Calculated properties

AgAuCF6 in P63mc was studied in r2SCAN+rVV10, where its net spin moment equals 0.00 μ_B/atom.

Ca3Co3Fe2O12 in I41/acd, #142 was studied in r2SCAN+U, where its formation energy per atom equals -1.85 eV atom⁻¹.

Within HSE06 hybrid DFT, NaLa2Cu3O6 in P4/mmm, #123 is found to have a net spin moment of 0.00 μ_B/atom.

Within r2SCAN+rVV10, BaTi2Se5 in P21/m is found to have a mass per unit volume of 5.27 g/cm^3, an energy above the convex hull of competing phases of 9 meV/atom, a cohesive energy of 4.78 eV atom⁻¹ and an electronic density of states at the Fermi level N(EF) of 0.20 per eV per atom.